Simulation summary

At the GGA-PBEsol level, Ti$_2$Cr$_3$Mo [#166] shows a bulk modulus B of 211 GPa.

According to GGA-PBEsol, Ag2ZnGa [Cmmm] has a bulk modulus B of 100 GPa.

According to PET-OMat-S (machine-learned potential), Na$_2$HgSiSe$_4$ [#121] has a bulk modulus B of 25 GPa.

According to SevenNet-0 (machine-learned potential), CaIn2PbBr6 [R3] has a bulk modulus B of 22 GPa.

According to GGA-PBEsol, Pd$_6$Pt$_2$Ag [#71] has a bulk modulus B of 211 GPa.

According to GGA-PBEsol, Cd$_2$SnS$_3$ [#164] has a bulk modulus B of 75 GPa.

At the GGA-PBEsol level, CdHg$_3$SSe$_2$Te [#8] shows a bulk modulus B of 51 GPa.

At the MACE-MPA-0 (machine-learned potential) level, Ta3As [Pm-3n] shows a bulk modulus B of 294 GPa.

At the GGA-PBEsol level, CSi$_9$ [#82] shows a bulk modulus B of 109 GPa.

At the GGA-PBEsol level, BeAl2Te3Se [P1] shows a bulk modulus B of 40 GPa.

According to PET-OMAD-S (machine-learned potential), TiNb$_3$B$_4$ [#25] has a bulk modulus B of 220 GPa.

At the rVV10 level, Ti$_2$SSe$_2$Te [#156] shows a bulk modulus B of 36 GPa.

According to GGA-PBEsol, ZrTa$_3$Si$_2$ [#42] has a bulk modulus B of 201 GPa.

According to SevenNet-l3i5 (machine-learned potential), BaGeTeO$_6$ [#188] has a bulk modulus B of 90 GPa.

At the SevenNet-l3i5 (machine-learned potential) level, VCrW [#107] shows a bulk modulus B of 224 GPa.

According to DFT-LDA, Rb$_2$SiH$_6$ [#225] has a bulk modulus B of 24 GPa.